| crystal | space group | method | formation energy [eV/atom] | experiment |
|---|---|---|---|---|
| cobalt(IV) oxide | P-62c | r2SCAN+U | -0.60 | - |
| rubidium hydroxide | P4/nmm | r2SCAN | -1.37 | RbOH (P21/m): formation enthalpy = -418 kJ/mol (298.15 K) |
| elemental tin | Ia-3 | r2SCAN | 0.10 | Sn (grey, Fd-3m): formation enthalpy = -2.1 kJ/mol (relative to white Sn) |
| BAsS3 | P2_13 | r2SCAN | -0.35 | - |
| strontium nickel boride (SrNi2B2) | C2/c | r2SCAN | -0.29 | - |
| Zr-Hg-Zn compound ZrHgZn | P6_3/mmc | r2SCAN | -0.25 | - |
| potassium manganese chromium oxide (K3Mn2CrO6) | C2/m | r2SCAN+U+rVV10 | -1.99 | - |
| lithium osmium oxide (Li3OsO4) | P2/c | r2SCAN | -1.79 | - |